| Crystal | Space group | System | Functional | Remark | Bulk modulus [GPa] |
|---|---|---|---|---|---|
| Sc3BSn | Pm-3m, no. 221 | cell parameters taken from Sc3BPb | GGA-PBEsol | - | 84 |
| HfSiC2 | P3m1, no. 156 | - | MACE-MPA-0 (machine-learned potential) | - | 164 |
| PdCs2Br3Cl | Amm2, no. 38 | - | SevenNet-l3i5 (machine-learned potential) | - | 9 |
| WHfAg2O6 | C2, no. 5 | - | PET-OMat-S (machine-learned potential) | - | 59 |
| GaInSc4N6 | C2/m, no. 12 | - | PET-MAD-S 1.6 (machine-learned potential) | - | 203 |
| BiAuAsCl | R3m, no. 160 | - | MACE-MPA-0 (machine-learned potential) | doubtful: it relaxed to a cell whose proportions differ from the given one's by over 8% | 21 |
| orthorhombic PtSi | Pnma, no. 62 | - | r²SCAN | - | 189 |
| ZrTe5 | Cmcm, no. 63 | - | PBE+D3(BJ) | - | 27 |